{"compound": "amorphous 1:4:1 indium-gallium-zinc oxide", "system": "Zn atom (bonded to 4 O at 1.90 to 2.16 Å), melt-quench model no. 8, without defects", "method": "HSE06 on r2SCAN geometries", "remark": "such values missed their lab check; a learned potential made the glass", "nuclear quadrupole coupling constant C_Q of ⁶⁷Zn [MHz]": -28.4}
{"compound": "amorphous InZnO_x (In/Zn = 1/3)", "system": "O atom (of those within 4 Å) whose 1s level changes most at an O vacancy holding two H (charge 0)", "method": "HSE06 on r2SCAN geometries", "remark": "such values missed their lab check; a learned potential made the glass; some sites include a lasting rearrangement of the glass", "absolute value of C_Q(¹⁷O), averaged over 7 sites [MHz]": 3.84, "7-site minimum of the magnitude of C_Q = eQV_zz/h for O-17 [MHz]": 0.93, "highest absolute value of C_Q(¹⁷O) across 7 sites [MHz]": 5.31, "1σ width of the distribution of oxygen-17 quadrupolar coupling (C_Q) magnitudes over 7 sites [MHz]": 1.57}
{"compound": "single Mg-for-Ti substitution 0.2 Å under the mixed Si–Ti termination of Ti5Si3(0001)", "method": "rev-vdW-DF2", "perpendicular height of magnesium measured from the outermost atoms of the clean surface [angstrom]": 0.04, "off-centre displacement of the magnesium atom [angstrom]": 0.24, "Mg–Si NN distance [angstrom]": 2.64, "Mg–Ti NN distance [angstrom]": 3.06, "Bader charge on Mg [e]": 1.35, "greatest distance moved by a host atom [angstrom]": 0.16}
{"compound": "water attack on the Si-O bond of Si(C6H5)(OH)2-OSiH3 that cleaves it with H3PO4 assistance, in aqueous solution (cluster model of a low-k dielectric or silane monolayer)", "system": "plus 3 explicit H2O, etchant conc. 1 M, proceeding associatively", "method": "ωB97M-V/C-PCM//B3LYP-D4", "remark": "this method missed its lab check; in ωB97M-V/SMD it lies below a neighboring minimum, so is no barrier from that side", "ΔG(separated reactants → TS2) at 25 °C with 2 H transfers in TS2 [kJ/mol]": 91.0, "Gibbs free energy of TS3 (Si-O bond cleavage and H transfer) relative to the separated reactants at 25 °C [kJ/mol]": 89.3}
{"compound": "a-Al2O3/a-SiO2 stack", "system": "Si atom (bonded to 3 O at 1.64 Å and 1 Si at 2.50 Å; 1.3 Å from the defect's centre; 1.9 Å into the amorphous SiO2 from the interface) at an O vacancy (charge 0; 2.9 Å into the amorphous SiO2 from the interface) in a stack", "method": "PBEsol ΔSCF on HSE06 geometries", "remark": "atoms' shifts narrowly missed their lab check; one small model of the interface; the frozen core made Si's shifts 12% too large in test molecules", "EB − ⟨EB⟩ for Si 2p (average taken inside the amorphous SiO2 without the defect) [eV]": -0.99, "initial-state component of the Si 2p binding-energy shift, referenced to the average peak position inside the pristine a-SiO2 [eV]": -0.34, "final-state term in ΔEB(Si 2p), taking the interior mean of the defect-free amorphous SiO2 as zero [eV]": -0.65}
{"compound": "zircon-type ZrSiO4", "system": "(Y_Zr–Y_Zr) defect complex, charge -1, spin 1/2, about Cs symmetry, nucleus: Si with 4 O at 1.58 to 1.68 Å, 1.68 Å from the atom with the most spin", "method": "r2SCAN on HSE06 geometries", "remark": "the isotropic part lacks core polarization", "²⁹Si a_iso [MHz]": 26.2, "anisotropic part b of the silicon-29 hyperfine interaction (where A∥ = a + 2b) [MHz]": -0.68}
{"compound": "amorphous InGaO_x (In/Ga = 1/5)", "system": "O atom (of a hydroxyl; neighbours Ga at 1.90 Å (which has 4 O), Ga at 2.06 Å (5 O); H at 0.977 Å; 0.98 Å from the defect) at interstitial H (charge +1; as a hydroxyl; nearest metals Ga at 2.4 Å, Ga at 2.6 Å, Ga at 2.9 Å, Ga at 2.9 Å and In at 3.1 Å), 1 eV broadening, energies calibrated against the measured ZnO peak", "method": "LAK with a full core hole on r2SCAN geometries", "remark": "such values missed their lab check; a learned potential made the glass; includes a lasting rearrangement of the glass", "oxygen K-edge XAS onset (0.25 Mb cross-section threshold) [eV]": 534.31, "O K-edge XAS centroid (528–548 eV) [eV]": 539.47, "photon energy at the only peak of the oxygen K-edge X-ray absorption spectrum [eV]": 537.0}
{"compound": "WSi2", "space_group": "I4/mmm", "system": "vacancy-mediated Ga diffusion, on the Si sublattice, in a pair with one Si vacancy", "method": "RPBE on r2SCAN geometries", "remark": "not checked against measurements; activation energies built on it missed their lab check", "barrier to migration parallel to the (001) plane [eV]": 0.66, "upper bound on the 3D migration barrier [eV]": 1.29, "energy of the highest solute–vacancy exchange transition state above the lowest-energy solute–vacancy pair [eV]": 0.38}
{"compound": "the reaction Ir(CH2CHCH2)3* → Ir(CH2CHCH2)2* + CH2CHCH2* on Ir(111) precovered with 5.6 CO per nm²", "system": "1.61 nm² cell", "method": "harmonic transition-state theory on optB88-vdW//rev-vdW-DF2", "remark": "the same calculation in rev-vdW-DF2 missed its lab check on clean surfaces' barriers; the barrier may be too high, as the path starts above the reactants' lowest state; any barrier to entering the layer is left out; no saddle was found on the path; may be too fast, as any rise to the separated fragments isn't counted", "log10 of the probability of reaction per impinging gas molecule at 300 °C, provided the layer does not block it": 0.0}
{"compound": "alpha-Al2O3", "space_group": "R-3c", "system": "(Ca_Al–Hf_Al) defect complex, charge +2, spin 1, about C1 symmetry, nucleus: Al with 6 O at 1.79 to 2.20 Å, 2.2 Å from the atom with the most spin", "method": "HSE06", "remark": "the isotropic part lacks core polarization", "smallest-magnitude principal value of the ²⁷Al hyperfine tensor [MHz]": -10.7, "intermediate-magnitude principal value of the ²⁷Al hyperfine tensor [MHz]": -11.3, "largest-magnitude principal component of A(²⁷Al) [MHz]": -11.6}
{"compound": "amorphous InGaZnO4", "system": "In atom (neighbours O at 2.02, 2.07, 2.22 and 2.22 Å; H at 1.74 Å; nearest metal Ga at 3.00 Å; 1.74 Å from the defect) at an O vacancy holding one H (charge -1; as H on metal; the missing O was bonded to 3 In; nearest metals In at 1.7 Å, In at 1.8 Å, In at 2.2 Å, Zn at 3.1 Å and In at 3.2 Å)", "method": "r2SCAN", "remark": "not checked against measurements; a learned potential made the glass; it may ionize in a larger cell; metals trap two of the electrons, and in HSE06 such forms are almost never as stable as charge +1; without the cell's charged background, about 0.2 eV higher per unit of positive charge; with the core hole its sign may differ", "In 1s XPS binding energy shift (initial-state approximation) referenced to the mean of all In sites in the defect-free film [eV]": -0.40, "ΔEB(In 1s, initial state) with respect to the same site in the defect-free cell [eV]": 0.14}
{"compound": "reaction Ti(C6H6)2* → Ti(cyclo[CCHCHCHCHCH])(C6H6)* + H* on Si-terminated C54-TiSi2(111) precovered with 13.2 H per nm²", "system": "cell cross-section 1.82 nm^2", "method": "optB88-vdW//rev-vdW-DF2", "remark": "the same calculation in rev-vdW-DF2 missed its lab check on clean surfaces' barriers; the layer has a lower arrangement that the search missed; the surface itself rearranges; counts from the reactant's rearranged layer; the search may have missed a lower arrangement of the layer; may include a further rebuilding of the surface; it binds differently on the clean surface", "transition-state energy relative to that on the clean surface, both referenced to the gas phase [eV]": 0.54}
{"compound": "gas-phase formation of SiF3OOH and HF from SiF4 and H2O2 by protonolysis", "method": "ωB97X-D3(BJ)", "ΔS_rxn at 298 K and 1 bar [J/(mol K)]": 3.9, "reaction zero-point energy change ΔE_ZPE [kJ/mol]": -5.9}
{"compound": "monoclinic ZrO2", "system": "Tc_Zr, net spin moment: 3 μB for charge 0, 2 μB for charge -1", "method": "DD-r2SCAN", "remark": "such values missed their lab check", "reorganisation energy λ for q = 0, starting at the q = -1 equilibrium geometry [eV]": 0.87, "Huang–Rhys factor in charge state 0, starting from the geometry of charge state -1": 14, "ħω_eff, charge state q = 0, along the 0/-1 configuration coordinate [meV]": 57, "reorganisation energy λ for q = -1, starting at the q = 0 equilibrium geometry [eV]": 0.84, "Huang–Rhys factor in charge state -1, starting from the geometry of charge state 0": 14, "ħω_eff, charge state q = -1, along the 0/-1 configuration coordinate [meV]": 55}
{"compound": "Si-I", "system": "(Ge_Si–Si_i) defect complex, total spin moment of 1 μB in the +1 charge state and 0 μB in the 0 charge state, with a metastable structure in the 0 charge state", "method": "r2SCAN", "remark": "one charge is never the lowest (negative U); it has rearranged away from the named sites; the carrier changes its orbital on the way; one vibration describes it poorly; from an extrapolated curve; such barriers missed their lab check, and real ones can be far lower", "height of the crossing point above the initial-state minimum in the configuration coordinate diagram, electron capture at q = +1 [eV]": 0.07, "ΔEb for hole capture, q = 0 (classical, from potential energy curves along the configuration coordinate) [eV]": 0.00}
{"compound": "amorphous GaZnO_x (Ga/Zn = 1/5)", "system": "O atom (bonded to 2 Ga and 2 Zn; 3.13 Å from the defect) at interstitial H (charge -1; as H on metal; nearest metals Zn at 1.6 Å, Ga at 2.6 Å, Zn at 2.7 Å, Zn at 3.0 Å and Ga at 3.0 Å)", "method": "HSE06 on r2SCAN geometries", "remark": "such values missed their lab check; a learned potential made the glass; usually not the lowest form at this charge; includes a lasting rearrangement of the glass", "¹⁷O quadrupole coupling C_Q (eQV_zz/h) [MHz]": -2.11}